Compound; Space group; Theory; Remark; La4O4SSe–La4O4TeSe mixing energy (P2/m endmembers as reference) [meV atom⁻¹]
La8O8TeSSe2; C2/m, No. 12; PBEsol+D3(BJ); doubtful: it includes the strain energy of another functional's geometry; 11.03